Computed values

According to optB88-vdW, NiPd2Co (#8) has an electronic DOS in a window of about ±0.2 eV centered on the Fermi energy of 1.243 states/eV per atom, a mean Fermi velocity ⟨v_F⟩ of 2.471 10⁵ m/s, a spin polarization around the Fermi energy of -77.45 % and a maximum atom-resolved spin moment of 1.921 μB.
According to GGA-PBE, PdRuFe2 (#123) (remark: not the ground state) has an electronic DOS in a window of about ±0.2 eV centered on the Fermi energy of 1.091 states/eV per atom, a mean Fermi velocity ⟨v_F⟩ of 2.960 10⁵ m/s, a spin polarization around the Fermi energy of 0.97 % and a maximum atom-resolved spin moment of 2.446 μB.
According to r2SCAN+D3(BJ), LuTaS2Se2 (Pm) (on the lattice of InTaS2Se2) (remark: doubtful) has an electronic DOS in a window of about ±0.2 eV centered on the Fermi energy of 0.064 states/eV per atom.
According to vdW-DF-cx, ordered PdGe0.5Si0.5 (#31) (biaxially strained by -1% in the (100) plane) has an electronic DOS in a window of about ±0.2 eV centered on the Fermi energy of 0.234 states/eV per atom.